Computed values

crystal  symmetry  method  remark  highest-frequency Γ mode without LO–TO splitting [cm-1]
tetragonal Sr$_{2}$Mg$_{2}$SiGe  P4mm  r2SCAN  without LO-TO splitting  296
orthorhombic InBiO$_{4}$  Cmmm  PBEsol  without LO-TO splitting  654
rhombohedral MgAl$_{2}$TiO$_{6}$  R$\bar{3}$  rigid-ion Morse (force field)  without LO-TO splitting  825
rhombohedral Mo$_{2}$AuC  R$\bar{3}$m  MACE-MPA-0 (machine-learned potential)  without LO-TO splitting  351